Simulation summary

When P on N's site next to a vacancy of N in wurtzite GaN [P63mc] (in its lowest form at each charge) is calculated with HSE06 (remark: not checked against measurements), the formation energy change ΔE_form at the VBM for defect charge +1 and a -1.5% hydrostatic change in cell volume is 245 meV, the formation energy change ΔE_form at the VBM for defect charge +1 and a +1.5% hydrostatic change in cell volume is -251 meV, the change in defect formation energy at -2% biaxial strain in the (001) plane for charge state +1, with the Fermi level at the VBM is 434 meV, the change in defect formation energy at +2% biaxial strain in the (001) plane for charge state +1, with the Fermi level at the VBM is -367 meV, the E_form(ε = -1%) − E_form(ε = 0), uniaxial σ ∥ [100], q = +1, E_F = E_V, lowest-energy orientation is 80 meV and the E_form(ε = +1%) − E_form(ε = 0), uniaxial σ ∥ [100], q = +1, E_F = E_V, lowest-energy orientation is -78 meV.
We ran r2SCAN+rVV10 with PBEsol's Born charges and ε∞ on anatase-type TiO2 ((001) film at -1% biaxial strain, space group I41/amd, the ideal anatase cell's axes a ≤ b, single domain at 0 K and fixed strain) (remark: this method missed its lab check) and found that its mean static dielectric constant ε_0 is 40.7, its zero-frequency dielectric constant for E ⊥ film plane is 27.8, its static dielectric constant along a is 47.2, its total (electronic + ionic) dielectric constant along b is 47.2 and its static ε_r along c is 27.8.
When polar orthorhombic (Pca21) HfO2 with Al on 6.25% of the cation sites and compensating vacancies on 1.56% of the O sites ((001) film at -3% biaxial strain, one quasi-random Hf30Al2O63 cell, single domain, axis 1 the long one and 3 along the polarization as counted from fluorite) is calculated with r2SCAN (remark: not checked against measurements), the piezoelectric constant e33 is -0.03 C m⁻², the piezoelectric constant e31 is -0.30 C m⁻², the piezoelectric constant e32 is -1.50 C m⁻², the piezoelectric constant e15 is 0.09 C m⁻² and the piezoelectric constant e24 is 1.03 C m⁻².
We ran r2SCAN on an In atom (bonded to 5 O; to 6 O without the defect; 2.42 Å from the defect) at an O vacancy (charge +2; the missing O was bonded to 3 In and 1 Zn; nearest metals In at 2.3 Å, In at 2.4 Å, In at 2.4 Å, Zn at 2.7 Å and Ga at 3.6 Å) in amorphous In-Ga-Zn oxide (In:Ga:Zn = 4:1:1) (remark: such values missed their lab check, which had only other elements; a learned potential made the glass; includes a lasting rearrangement of the glass) and found that its ¹¹⁵In NMR quadrupolar coupling parameter C_Q is 261 MHz and its EFG tensor asymmetry is 0.86.